Simulation summary

the gas-phase dissociation AlH2(NHMe)⁺ → AlH2 + NHMe⁺ (rearranged) / ωB97M-V//ωB97X-D3(BJ) (remark: not checked against measurements) / D(0 K) 1.69 eV
I⁻ formation from gas-phase PI₃⁻ by neutral loss of PI₂ / ωB97M-V//ωB97X-D3(BJ) (remark: not checked against measurements) / D(0 K) 0.84 eV
separation of the isolated, weakly bound cluster anion AlH₃(OH₂)⁻ into AlH₂(OH₂) and H⁻ / ωB97M-V//ωB97X-D3(BJ) (remark: not checked against measurements; the ion is at best metastable; a dipole-bound anion wouldn't show in this basis) / D(0 K) 2.93 eV
H⁻ formation from gas-phase GaHF₂⁻ by neutral loss of GaF₂ / ωB97M-V//ωB97X-D3(BJ) (remark: not checked against measurements) / D(0 K) 3.59 eV
gas-phase dissociation In(acac)⁺ → In + acac⁺ (rearranged), acac: acetylacetonato / ωB97M-V//ωB97X-D3(BJ) (remark: not checked against measurements) / D(0 K) 4.31 eV
dissociation of Fe(CO)₂(NO)₂⁺ into Fe(CO)₂(NO)⁺ and NO in the gas phase / ωB97M-V//ωB97X-D3(BJ) (remark: not checked against measurements; spin-contaminated) / D(0 K) 1.07 eV
gas-phase dissociation Ir(hfac)(C2H4)⁺ → Ir(hfac) + C2H4⁺, hfac: hexafluoroacetylacetonato / ωB97M-V//ωB97X-D3(BJ) (remark: not checked against measurements) / D(0 K) 5.04 eV
Cl⁺ elimination from TaF₂Cl₂⁺ in vacuum to yield TaF₂Cl / ωB97M-V//ωB97X-D3(BJ) (remark: not checked against measurements) / D(0 K) 9.71 eV
dissociation of gaseous HfF₂(NH₂)⁻ into HfF₂⁻ and NH₂ / ωB97M-V//ωB97X-D3(BJ) (remark: not checked against measurements) / D(0 K) 4.31 eV
gas-phase dissociation c-C3H6⁺ → C3H5⁺ (SMILES [CH]1CC1) (rearranged) + H, parent molecule: cyclopropane / ωB97M-V//ωB97X-D3(BJ) (remark: not checked against measurements) / D(0 K) 1.70 eV
gas-phase dissociation PHMe2⁺ → PMe2⁺ + H / ωB97M-V//ωB97X-D3(BJ) (remark: not checked against measurements) / D(0 K) 2.87 eV
gas-phase dissociation MgCp(NHMe)⁺ → Mg(NHMe)⁺ + Cp / ωB97M-V//ωB97X-D3(BJ) (remark: not checked against measurements) / D(0 K) 3.22 eV
the gas-phase dissociation PO2Cl⁻ → PO2⁻ + Cl / ωB97M-V//ωB97X-D3(BJ) (remark: not checked against measurements) / D(0 K) 2.16 eV
H⁺ elimination from CF₃CHF⁺ in vacuum to yield CF₃CF, parent molecule: 1,2,2,2-tetrafluoroethyl radical / ωB97M-V//ωB97X-D3(BJ) (remark: not checked against measurements) / D(0 K) 7.96 eV
Cl⁺ elimination from MoOCl₂⁺ in vacuum to yield MoOCl / ωB97M-V//ωB97X-D3(BJ) (remark: not checked against measurements) / D(0 K) 8.05 eV
the gas-phase dissociation BMeBr⁺ → BBr + CH3⁺ / ωB97M-V//ωB97X-D3(BJ) (remark: not checked against measurements) / D(0 K) 6.05 eV
OF⁺ → F⁺ + O (gas phase) / ωB97M-V//ωB97X-D3(BJ) (remark: not checked against measurements) / D(0 K) 7.03 eV
dissociation of OsI₃⁻ into OsI₂⁻ and I in the gas phase / ωB97M-V//ωB97X-D3(BJ) (remark: not checked against measurements) / D(0 K) 2.30 eV
dissociation of gaseous BCl₂(OH)⁻ into BCl₂⁻ and OH / ωB97M-V//ωB97X-D3(BJ) (remark: not checked against measurements; the ion is at best metastable) / D(0 K) 4.59 eV
gas-phase dissociation Ge(OEt)3⁻ → Ge(OEt)2 + OEt⁻ / ωB97M-V//ωB97X-D3(BJ) (remark: not checked against measurements) / D(0 K) 2.51 eV
gas-phase dissociation Y(vinyl)Cl2⁺ (rearranged) → Y(vinyl)Cl⁺ + Cl / ωB97M-V//ωB97X-D3(BJ) (remark: not checked against measurements) / D(0 K) 2.59 eV
the gas-phase dissociation RuH(CO)3⁺ → RuH(CO)2⁺ + CO / ωB97M-V//ωB97X-D3(BJ) (remark: not checked against measurements) / D(0 K) 1.64 eV
the gas-phase dissociation GeEt2⁻ → GeEt + C2H5⁻ / ωB97M-V//ωB97X-D3(BJ) (remark: not checked against measurements) / D(0 K) 3.35 eV
the gas-phase dissociation Ni(CO)3(PMe3)⁺ → Ni(CO)3 + PMe3⁺ / ωB97M-V//ωB97X-D3(BJ) (remark: not checked against measurements; the double hybrid and the other functionals disagree) / D(0 K) 2.28 eV